Computed values

bixbyite In2O3, Cr-for-In substitution (Cr(In)), charge +2, spin 1/2, on the In site with 6 O at a mean 2.19 Å, about C2 symmetry, nucleus: In with 6 O at 2.12 to 2.32 Å, 3.35 Å from the atom with the most spin, mean of 2 alike by r2SCAN on HSE06 geometries → ¹¹⁵In nuclear quadrupole coupling constant -90.8 MHz, Voronoi spin population of the atom 0.005 electrons